Computed values

Compound, Method, Remark, Result
interstitial H in amorphous Ga-Zn oxide (Ga:Zn = 1:2), DFT-r2SCAN, "a learned potential made the glass; the activation energy is too high, to judge by measurements", "inter-sample standard deviation of the long-range activation barrier for migration from the deepest site, charge state +1 0.16 eV"
"V_O defect in amorphous In-Ga-Zn oxide, In/Ga/Zn = 4/1/1", DFT-HSE06, a learned potential made the glass; not checked against measurements, "inter-sample standard deviation of the long-range activation barrier for migration from the deepest site, charge state +2 0.19 eV"